Calculated properties

1. inverse Heusler CoMn2Si in F-43m, #216: GGA-PBEsol density of states within about 0.2 eV of the Fermi level 0.767 states/eV per atom, mean Fermi velocity 1.373 10⁵ m/s, spin polarisation near the Fermi level 97.38 %, largest spin moment on one atom 2.436 μB
2. Ag2N2C2SO in Pm, #6: rev-vdW-DF2 formation energy 0.00 eV/atom